DFT results

- Mg3InHf4Co6 (space group Pm, no. 6): HSE06 formation energy from the elements 0.15 eV per atom
- SrO3 (space group P-421m, no. 113): PBEsol formation energy from the elements -1.46 eV per atom